DFT results

Within PET-OMAD-S (machine-learned potential), hexagonal Tl3Mg in No. 194 (under uniaxial strain of -1.5% in the [11-20] direction) is found to have an E_strain of 0.346 meV/atom and a uniaxial stress σ (positive in tension) of -0.302 GPa.

Within LDA, trigonal Nb2S2SeTe in No. 156 is found to have a DOS within ~0.2 eV of E_F of 1.045 states/eV per atom.

hexagonal LiCo6B4 in No. 187 (in the LiCo6P4 lattice) was studied in GGA-PBEsol, where its spin polarization ratio near the Fermi energy equals -61.45 % and its maximum spin magnetic moment on a single atom equals 1.208 μ_B.

trigonal AuBiSe2 in No. 156 (at a pressure of 8 GPa) was studied in GGA-PBEsol, where its a equals 3.670 Å, its ρ_calc equals 10.81 g/cc, its mean distance to the closest neighbouring atom equals 2.742 Å, its shortest Bi–neighbor distance in the first coordination shell equals 2.877 Å, its longest Bi bond length in the first coordination shell equals 2.887 Å and its ΔV/V equals -24.43 %.